DFT results

When V6Ge2P (P31m) is calculated with r2SCAN, the cell length a is 6.659 Å and the c is 3.128 Å.